ωB97M-V/SMD//B3LYP-D4 with no outer waters and a literature proton hydration energy run on dissociation step [In(C6H4O2)(H2O)4]⁺ = [In(C6H4O2)(OH)(H2O)3] + H⁺ (aqueous), ligand, in any protonation state: catecholate (remark: this method missed its lab check; the method's mean absolute error on like measurements is 4.1 log units) finished: pKa at 25 °C = 2.0, standard Gibbs energy of reaction at 25 °C = 11.5 kJ/mol
ωB97M-V/SMD//B3LYP-D4 with 12 explicit outer waters run on solution-phase equilibrium [Bi(H2O2)(OH)(H2O)4]²⁺ ⇌ [Bi(HO2)(OH)(H2O)3]⁺ + H⁺ + H2O (solvent: water), ligand, in any protonation state: peroxide (remark: this method missed its lab check; the method's mean absolute error on like measurements is 1.6 log units) finished: pKa at 25 °C = 2.5, standard Gibbs energy of reaction at 25 °C = 14.5 kJ/mol
ωB97M-V/SMD//B3LYP-D4 with no outer waters and a literature proton hydration energy run on the aqueous equilibrium [TeO2(OH)]⁻ + H2O ⇌ [TeO2(OH)2]²⁻ + H⁺ (remark: this method missed its lab check; the method's mean absolute error on like measurements is 4.1 log units) finished: pKa at 25 °C = 19.1, standard Gibbs energy of reaction at 25 °C = 108.7 kJ/mol
r2SCAN-D4/SMD//B3LYP-D4 with no outer waters and a literature proton hydration energy run on solution-phase equilibrium [Sn(NH3)(H2O)5]²⁺ ⇌ [Sn(NH3)(OH)(H2O)3]⁺ + H⁺ + H2O (solvent: water) (remark: the same calculation in ωB97M-V/SMD missed its lab check; the method's mean absolute error on like measurements is 4.0 log units) finished: pKa at 25 °C = 0.9
ωB97M-V/SMD//B3LYP-D4 with 12 explicit outer waters run on acid ionization [MoO2(C2H4NO2)(C2H5NO2)(OH)](aq) ⇌ H⁺(aq) + [MoO3(C2H4NO2)(C2H5NO2)]⁻(aq), ligand, in any protonation state: glycinate (remark: this method missed its lab check; the method's mean absolute error on like measurements is 1.6 log units) finished: pKa at 25 °C = 1.0, standard Gibbs energy of reaction at 25 °C = 5.5 kJ/mol
DLPNO-CCSD(T)/CBS//B3LYP-D4 plus ωB97M-V/SMD solvation with no outer waters and a literature proton hydration energy run on reaction [In(H2O)6]³⁺ ⇌ [In(OH)(H2O)5]²⁺ + H⁺ in aqueous solution (remark: the same calculation in ωB97M-V/SMD missed its lab check; the method's mean absolute error on like measurements is 4.4 log units) finished: pKa at 25 °C = -1.1
ωB97M-V/SMD//B3LYP-D4 with no outer waters and a literature proton hydration energy run on dissociation of C3H6NO2S⁻ into H⁺ and C3H5NO2S²⁻ in water, ligand, in any protonation state: L-cysteinate (remark: this method missed its lab check; the method's mean absolute error on like measurements is 3.0 log units) finished: pKa at 25 °C = 17.7, standard Gibbs energy of reaction at 25 °C = 101.0 kJ/mol
PBE0-D3(BJ)/SMD//B3LYP-D4 with 12 explicit outer waters run on aqueous-phase conversion of [VO2(C3H4O4)(H2O)3]⁺ to [VO(C3H2O4)(OH)(H2O)2] with release of H2O and H⁺, ligand, in any protonation state: malonate (remark: the same calculation in ωB97M-V/SMD missed its lab check; the method's mean absolute error on like measurements is 2.2 log units) finished: pKa at 25 °C = -6.7